Crystal; Space group; Case; Functional; Remark; Surface energy σ [J m⁻²]
CdZnO₂; R3m; (112̄0) surface, 5.1 Å thick film; r2SCAN; -; 0.90
MnCoAlSi; F-43m; (110) surface, 7.9 Å film; PBEsol; doubtful; 2.35
Cu₂ZrP₂; P3̄m1; (0001) surface, 12.2 Å thick film; PET-MAD-S 1.6 (machine-learned potential); -; 0.83
Mo₂Ga₅; P4/mbm; (100) surface, 4.6 Å thick film; LDA; doubtful: it includes the strain energy of another functional's geometry; 1.64
CeAgSb2; P4/nmm; (100) surface, 6.5 Å film; PET-OMat-S (machine-learned potential); -; 0.81
GeSnPCl; R3m; (112̄0) surface, 5.9 Å thick film; PET-OMAD-S (machine-learned potential); -; 0.47
HfTiO₄; P2₁; (001) surface, 10.1 Å thick film; MS2; doubtful: it includes the strain energy of another functional's geometry; 2.56
In3Ga2P4As; Imm2; (010) surface, 6.1 Å film; r2SCAN; doubtful: it includes the strain energy of another functional's geometry; 0.79
HfGeO₄; Cmmm; (100) surface, 13.2 Å thick film; r2SCAN; -; 1.08
zincblende CuCl; -; (110) surface, 9.6 Å thick film; optB86b-vdW; doubtful: it includes the strain energy of another functional's geometry; 0.18
CuPt-ordered InGaAs₂; -; (112̄0) surface, 4.2 Å thick film; PET-OMat-S+D3(BJ) (machine-learned potential); -; 0.59
TiTaSi₄; F222; (110) surface, 6.2 Å thick film; PET-MAD-S 1.6 (machine-learned potential); -; 2.66